Calculations on monoclinic Sc2In2AlGaN6 (space group Pm) ((010) plane strained biaxially by -1%) with DFT (PBE) yield an energy relative to the unstrained cell of 3.063 meV/atom and a mean in-plane stress, positive in tension of -4.247 GPa.

Calculations on orthorhombic LaYHf2O7 (space group Imma) (+1% biaxial strain parallel to (100), zero out-of-plane strain) with SevenNet-l3i5 (machine-learned potential) yield an energy relative to the unstrained cell of 3.321 meV/atom and a mean in-plane stress, positive in tension of 3.793 GPa.

With PET-OMat-S (machine-learned potential), we obtain for tetragonal CaMnFeP2 (space group I-4m2) ((001) plane strained biaxially by -2%) an energy relative to the unstrained cell of 10.24 meV/atom and a mean in-plane stress, positive in tension of -5.355 GPa.

With PET-OMAD-S (machine-learned potential), we obtain for InGa3Al2N6 (space group P3m1) (+0.75% biaxial strain in the (0001) plane) an energy relative to the unstrained cell of 1.504 meV/atom and a mean in-plane stress, positive in tension of 2.710 GPa.

With SevenNet-l3i5 (machine-learned potential), we obtain for β-BiPd ((100) plane strained biaxially by +0.8%) an energy relative to the unstrained cell of 0.430 meV/atom and a mean in-plane stress, positive in tension of 0.397 GPa.

With SevenNet-0 (machine-learned potential), we obtain for RbMnSb (space group P4/nmm) (-1.5% biaxial strain in the (001) plane) an energy relative to the unstrained cell of 1.498 meV/atom and a mean in-plane stress, positive in tension of -0.478 GPa.

Calculations on monoclinic YScTa2O8 (space group P2) (-1.5% uniaxial deformation along [100]) with MACE-MPA-0 (machine-learned potential) yield an energy relative to the unstrained cell of 1.328 meV/atom and a uniaxial stress, positive in tension of -2.201 GPa.

Calculations on tetragonal HfZrCu2Si4 (space group P4mm) (+2% biaxial strain parallel to (001), zero out-of-plane strain) with PET-OMat-S (machine-learned potential) yield an energy relative to the unstrained cell of 12.03 meV/atom and a mean in-plane stress, positive in tension of 5.968 GPa.

With PW91, we obtain for monoclinic RuNiGeSi (space group P2_1) (+1% uniaxial deformation along [010]) an energy relative to the unstrained cell of 0.567 meV/atom and a uniaxial stress, positive in tension of 1.414 GPa.

Calculations on AgCuNiSn (space group F-43m) (+0.5% biaxial strain in the (001) plane) with PET-MAD-S 1.6 (machine-learned potential) yield an energy relative to the unstrained cell of 0.050 meV/atom and a mean in-plane stress, positive in tension of 0.154 GPa.

Calculations on trigonal Al2NP (space group P3m1) (+2.4% biaxial strain parallel to (0001), zero out-of-plane strain) with DFT (PBE) yield an energy relative to the unstrained cell of 12.96 meV/atom and a mean in-plane stress, positive in tension of 5.328 GPa.

With DFT (PBE), we obtain for orthorhombic Rb2FCl (space group Pma2) ([100] axis strained by -1.5%, remaining dimensions unchanged) an energy relative to the unstrained cell of 1.157 meV/atom and a uniaxial stress, positive in tension of -0.576 GPa.